Calculated properties

[B3LYP-D4/C-PCM] fifth transition state in the aqueous cleavage of the Si-O bond of SiF3-OSi(NH2)3 (a cluster model of silicon oxynitride) by HF, 3 further explicit waters, etchant at 1 mol/L, associative path; at this point: Si-O breaks: Si–O distance to the leaving group = 2.512 Å, magnitude of the imaginary frequency ν‡ = 37 1/cm
[transition-state theory on r2SCAN+rVV10] amorphous SiO2 with 4.1 OH per nm², reaction C3H9OSi* + H* → C3H10OSi at a full inhibitor layer of (dimethylamino)trimethylsilane (bound by SiMe3(NMe2) + H* → SiC3H9* + C2H7N; 2.8 per nm²), 1.45 nm² cell (remark: this method missed its lab check on layers' densities and losses; a lower path may exist; an unconfirmed saddle; one patch of a glass that a learned potential made; the slab has a lower form; with estimated vibrations): forward activation energy from the Arrhenius equation at 250 °C = 1.53 eV, log10 of the forward Arrhenius prefactor in s⁻¹ at 250 °C = 13.5, log10 k_fwd (k_fwd in s⁻¹) at 250 °C = -1.3, decadic logarithm of the reverse reaction rate constant, k in s⁻¹, at 250 °C = 11.4
[r2SCAN+rVV10] freestanding (10-10)-oriented film of wurtzite ZnO (P63mc, 5 cation layers thick), bare (remark: not checked against measurements): average surface M–O_3c bond length = 1.89 Å, mean net Bader charge of surface O coordinated to 3 metal atoms = -1.22 e, average surface M–O_4c bond length = 1.95 Å, mean net Bader charge of surface O coordinated to 4 metal atoms = -1.25 e
[DFT (PBEsol)] wurtzite AlN co-doped with Mg (8.33% of cation sites) and Zr (8.33% of cation sites), (0001) film at -3% biaxial strain, one quasi-random Al40Mg4Zr4N48 cell (remark: the same calculation in r2SCAN+rVV10 missed its lab check): high-frequency dielectric constant perpendicular to the c axis = 4.96, optical dielectric constant along the c-axis = 5.28
[HSE06 hybrid DFT] monoclinic ZrO2, substitutional Be impurity at the Zr site (remark: this charge state isn't settled): shortest Be–O bond length, q = +2 = 1.66 Å, off-center displacement of Be (charge state +2) = 0.86 Å, shortest Be–O bond length, q = +1 = 1.61 Å, off-center displacement of Be (charge state +1) = 1.00 Å, shortest Be–O bond length, q = -2 = 1.54 Å, off-center displacement of Be (charge state -2) = 1.07 Å
[optB88-vdW//r2SCAN+rVV10] clean TiN(100), reaction Mo(NMe2)4 → C8H23MoN4* + H* (by C-H scission, on the surface's metal atoms; Mo(NMe2)4 = tetrakis(dimethylamido)molybdenum) at a full inhibitor layer of bis(dimethylamino)dimethylsilane (bound by SiMe2(NMe2)2 → SiC4H12N* + C2H6N*; 1.1 per nm²), 1.78 nm² cell (remark: not checked against measurements; its electronic state is in doubt): saddle-point energy relative to the isolated reactants = 0.86 eV, ΔE‡ (from the adsorbed state) = 1.78 eV, change in transition-state energy due to the inhibitor (inhibited − uninhibited, most favorable site on each) = 3.54 eV
[HSE06 hybrid DFT] monoclinic HfO2 (P2_1/c, #14), interstitial H, charge -1: dNN(H–Hf) = 1.98 Å, k_stretch(H–Hf) for the nearest Hf = 2.7 eV/Å², distance between H and its 2nd closest neighboring Hf atom = 2.00 Å, bond-stretching force constant between hydrogen and its 2nd closest hafnium atom = 2.4 eV/Å², dNN(H–O) = 2.13 Å, k_stretch(H–O) for the nearest O = 2.9 eV/Å²
[DFT (PBEsol)] Zr-doped SrTiO3 perovskite (1 Zr replacing Ti per 4 f.u.), (001) film clamped to the lattice of SrRuO3, space group P1, pseudocubic axes a ≤ b, single domain at 0 K and fixed strain (remark: the same calculation in r2SCAN+rVV10 missed its lab check; functionals give different space groups; for one orientation of the dopants; the cell is polar, so this may be a frozen ferroelectric's response; omits the quantum motion that keeps real SrTiO3 non-polar): average static permittivity ⟨εs⟩ = 313, out-of-plane static κ = 45.1, static relative permittivity along the a axis = 435, b-axis static dielectric constant = 460, static relative permittivity along the c axis = 45.1
[r2SCAN meta-GGA] InGaZnO4 with an amorphous structure, Ga atom (with a share of the trapped electrons; neighbours O at 1.89, 1.90 and 1.91 Å; nearest metal Zn at 2.56 Å; 1.7 Å from the defect) at an O vacancy (charge 0; the missing O was bonded to 1 In, 1 Ga and 1 Zn; nearest metals Ga at 1.7 Å, Zn at 1.8 Å, In at 2.4 Å, Zn at 3.2 Å and In at 3.4 Å) (remark: not checked against measurements; a learned potential made the glass; with the core hole its sign may differ): Ga 1s BE shift (initial state only) vs. mean Ga BE of the defect-free film = -0.24 eV, Ga 1s binding energy shift in the initial-state approximation, relative to the same atom without the defect = 0.21 eV
[ωB97X-D3(BJ)] gas-phase formation of NiHCl and BH2Cl from NiCl2 and BH3 via ligand exchange: change in entropy from reactants to products at 298 K and 1 bar = 30.0 J/(mol K), reaction zero-point energy change ΔE_ZPE = -3.4 kJ/mol
[rev-vdW-DF2 on r2SCAN+rVV10 geometries] Br/h-BN (one atom on a free-standing monolayer with a single N vacancy), the relaxed defect's two sides differ, and one is called the upper (remark: barely checked against measurements): adsorption energy at the most favorable site (isolated-atom reference, positive if exothermic) = 3.97 eV, energy relative to ½ Br2 (at its deepest site) = -2.73 eV, energy relative to an adatom on the pristine sheet (at its deepest site) = -3.38 eV
[ωB97M-V/SMD//B3LYP-D4 with no outer waters and a literature proton hydration energy] the aqueous equilibrium [Al(OH)(H2O)5]²⁺ ⇌ [Al(OH)2(H2O)3]⁺ + H2O + H⁺ (remark: this method missed its lab check; the method's mean absolute error on like measurements is 4.1 log units): pKa value at 25 °C = -0.9, standard Gibbs energy of reaction (ΔrG°) at 25 °C = -5.3 kJ/mol
[rev-vdW-DF2] the reaction AlH(CH3)2* → Al(CH3)2* + H* on Al-terminated γ-TiAl(110) (remark: this method puts whole depositions too far uphill): energy change of the surface reaction, each species adsorbed on its own = -0.22 eV
[r2SCAN meta-GGA] 4H-SiC (P6_3mc, #186), substitutional Cl impurity at the C site complexed with C on the Si site, 4H polytype, charge +1, on the C site with 4 Si at 1.88 to 1.90 Å and the Si site with 4 C at 1.88 to 1.89 Å: Bader charge on a single C atom at 4.3 Å from the defect centre = -2.73 e
[r2SCAN+rVV10] BN (P63/mmc), cleavage on the (0001) plane, layered hexagonal structure, cut between atomic planes 3.26 Å apart, with B and N outermost on both sides: rigid decohesion energy at an opening of 1.05 Å = 0.197 J m-2, rigid decohesion energy at an opening of 1.4 Å = 0.250 J m-2, rigid decohesion energy at an opening of 1.9 Å = 0.301 J m-2, rigid decohesion energy at an opening of 2.6 Å = 0.341 J m-2, rigid decohesion energy at an opening of 3.6 Å = 0.370 J m-2, ideal work of separation (rigid, fully separated) = 0.408 J m-2
[r2SCAN meta-GGA] amorphous In-Ga oxide (In:Ga = 1:1), O atom (bonded to 2 In and 1 Ga; 2.92 Å from the defect) at an O vacancy holding one H (charge -1; as H on metal; the missing O was bonded to 4 In; nearest metals In at 2.1 Å, In at 2.3 Å, In at 2.3 Å, In at 2.6 Å and Ga at 3.1 Å) (remark: such values missed their lab check; a learned potential made the glass; it may ionize in a larger cell; metals trap two of the electrons, and in HSE06 such forms are almost never as stable as charge +1; the sign means little, as η is near 1): ¹⁷O quadrupole coupling C_Q (eQV_zz/h) = -3.21 MHz, asymmetry parameter of the nuclear quadrupole interaction = 0.98